DFT results

a-SiO₂ terminated by OH at an areal density of 4.1 nm⁻², band of the N-C stretch of CH2 bonded to C and N (mixed with the rock of CH3 bonded to C; C-C stretch of CH3 bonded to C; the lower in wavenumber of 2 such; one mode per cell) at the reacting site before the step (O)2Hf(NEtMe)2* + H2O → (O)2Hf(NEtMe)(OH)* + HNEtMe (earlier: Hf(NEtMe)4 binds at O-H and loses NEtMe as HNEtMe, then the grafted group loses NEtMe as HNEtMe to another O-H), 1.5 nm² cell | DFT (PBEsol) (remark: one small patch, and a learned potential made the glass) | ⟨d⟩ of the stretching bonds 1.451 Å